Simulation summary

| Formula | Symmetry | Functional | Result |
|---|---|---|---|
| SrPb2SbAs | No. 160 | DFT-HSE06 | computed Eg (direct) 0.58 eV |
| Ni4Pt4Cu3In4Sn4 | No. 38 | DFT-r2SCAN | shear modulus 54 GPa; modulus of elasticity 144 GPa |
| CuMg(OH)4 | P21/c | r2SCAN+U+rVV10 | compression modulus 65 GPa |
| rock salt ScO | - | r2SCAN+rVV10 | mass density 4.65 g/cc; atomisation energy per atom 6.72 eV atom⁻¹; density of states at the Fermi energy 0.446 per eV per atom |